S substituting for N in Ta2CN [Cmc21] (1 in 8) was studied in DFT-HSE06 (remark: doubtful: it includes the strain energy of another functional's geometry), where its substitution energy equals 0.91 eV.

Lu incorporated on the Y sublattice (Lu_{Y}) in tetragonal YC₂ (substituted fraction x = 1/8) was studied in r2SCAN+SOC, where its substitution energy equals 0.22 eV.

Within DFT-PBEsol, vanadium incorporated on the Nb sublattice (site 2 of 3) in Nb₅Ir₄Zn [P4/mmm] (substituted fraction x = 1/20) is found to have a substitution energy of 0.27 eV.

Within rev-vdW-DF2, Sb incorporated on the As sublattice (Sb_{As}) in Ca₂ZnNAs [P4/mmm] (substituted fraction x = 1/6) (remark: doubtful: it includes the strain energy of another functional's geometry) is found to have a substitution energy of 0.37 eV.

Within WC, Re incorporated on the Ca sublattice (Re_{Ca}) in cubic pyrochlore Ca₂Ta₂O₇ (substituted fraction x = 1/8) (remark: doubtful: it includes the strain energy of another functional's geometry) is found to have a substitution energy of 9.14 eV.

Re incorporated on the Ag sublattice (Re_{Ag}) in AgInTe₂ [I4̄2d] (substituted fraction x = 1/10) was studied in WC (remark: doubtful: it includes the strain energy of another functional's geometry), where its substitution energy equals 3.89 eV.

K incorporated on the Ag sublattice (K_{Ag}) (8-fold site) in Ag₂CuAsO₄ [P1] (substituted fraction x = 1/10) was studied in r2SCAN+D3(BJ), where its substitution energy equals -2.99 eV.

Within MACE-MPA-0 (machine-learned potential), C incorporated on the N sublattice (C_{N}) (next to 2 Fe) in Ca₂FeN₂ [C2/m] (substituted fraction x = 1/12) (remark: not the ground state) is found to have a substitution energy of 1.82 eV.

In incorporated on the Zr sublattice (In_{Zr}) in ZrTe [P6̄m2] (substituted fraction x = 1/18) was studied in DFT-r2SCAN, where its substitution energy equals 2.96 eV.

Pb substituting for Bi in PtPdAuBi [F-43m] (1 in 8) was studied in MS-B86bl (remark: doubtful: it includes the strain energy of another functional's geometry), where its substitution energy equals 0.09 eV.

Pb incorporated on the In sublattice (Pb_{In}) in Zr₃ZnIn₂ [P4/mmm] (substituted fraction x = 1/18) was studied in DFT (LDA) (remark: doubtful: it includes the strain energy of another functional's geometry), where its substitution energy equals 0.41 eV.

Within DFT-r2SCAN, Pd incorporated on the Al sublattice (Pd_{Al}) in chalcopyrite CuAlS₂ (substituted fraction x = 1/8) is found to have a substitution energy of 3.45 eV.

Within DFT-r2SCAN, Ge substituting for Ga (5-fold site) in SrPtCuGa2 [Cmme] (1 in 12) is found to have a substitution energy of -0.13 eV.

Zn incorporated on the Si sublattice (Zn_{Si}) (site 3 of 3) in Y₂Ir₃Si₅ [C2/c] (substituted fraction x = 1/20) was studied in DFT-r2SCAN, where its substitution energy equals 0.96 eV.

Se incorporated on the Te sublattice (Se_{Te}) (10-fold site) in La₂STe₂ [Cmc2₁] (substituted fraction x = 1/12) was studied in TM (remark: doubtful: it includes the strain energy of another functional's geometry), where its substitution energy equals -0.63 eV.

Within PET-MAD-S 1.6 (machine-learned potential), Mo incorporated on the W sublattice (Mo_{W}) in Ta₃W₂ [I4/mmm] (substituted fraction x = 1/10) is found to have a substitution energy of -0.22 eV.

Within DFT-PBEsol, Se substituting for O (4-fold site) in Ca5Ir3O12 [P-62m] (1 in 24) is found to have a substitution energy of 2.95 eV.

Within DFT-r2SCAN, Ga incorporated on the Ti sublattice (Ga_{Ti}) in L21 TiCu₂Al (substituted fraction x = 1/8) is found to have a substitution energy of 1.29 eV.

Within mBEEF, Cd incorporated on the Mn sublattice (Cd_{Mn}) (next to 6 Co and 2 Mn) in Mn₄Co₃ [R3̄] (substituted fraction x = 1/16) (remark: doubtful: it includes the strain energy of another functional's geometry) is found to have a substitution energy of 1.15 eV.

Within rev-vdW-DF2, Na incorporated on the Hf sublattice (Na_{Hf}) (13-fold site) in Hf₃Te₂ [I4/mmm] (substituted fraction x = 1/15) (remark: doubtful: it includes the strain energy of another functional's geometry) is found to have a substitution energy of 1.45 eV.

Within DFT-PBEsol, Te substituting for Cl in Na3InCl6 [R-3] (1 in 18) is found to have a substitution energy of 3.22 eV.

Within DFT-r2SCAN, N incorporated on the C sublattice (N_{C}) in HfTa₂AlC₂ [P6₃/mmc] (substituted fraction x = 1/16) (remark: doubtful: two programs disagree under PBEsol) is found to have a substitution energy of -1.19 eV.

Zr incorporated on the Ti sublattice (Zr_{Ti}) in Ti₃IrPdIn₃ [P6̄] (substituted fraction x = 1/9) was studied in DFT-r2SCAN, where its substitution energy equals -0.33 eV.

Zn incorporated on the Ga sublattice (Zn_{Ga}) (site 1 of 6) in ordered GaTe₀.₅S₀.₅ [Cm] (substituted fraction x = 1/18) was studied in r2SCAN+rVV10, where its substitution energy equals 0.60 eV.